Computed values

CdGa on an amorphous Al$_2$O$_3$ substrate / r2SCAN with HSE06 band edges (remark: a learned potential made the glass; doubtful) / hole barrier 4.528 eV
crystalline Zr$_3$AlC$_4$ on an amorphous HfO$_2$ substrate / r2SCAN with HSE06 band edges (remark: a learned potential made the glass; doubtful) / hole barrier 4.503 eV
Ru3Mg on amorphous Al2O3 / r2SCAN with HSE06 band edges (remark: a learned potential made the glass; doubtful) / hole barrier 4.754 eV
amorphous Zr0.8Sc0.2O1.9 on GaN / r2SCAN with hybrid band edges (remark: a learned potential made the glass) / hole barrier 1.038 eV